DFT results

According to r2SCAN on HSE06 geometries, P on Si's site next to Sc on Si's site in 4H-SiC (P63mc) (4H polytype, charge +1, spin 1/2, on the quasi-cubic site of Si and the quasi-cubic site of Si, about C1 symmetry, nucleus: Si with 4 C at 1.87 to 1.88 Å, 1.87 Å from the atom with the most spin) (remark: the isotropic part lacks core polarization) has a ²⁹Si isotropic hf coupling (A_xx + A_yy + A_zz)/3 of 23.1 MHz and an axial spin-dipolar term b of the ²⁹Si A-tensor (A∥ = a_iso + 2b) of -0.81 MHz.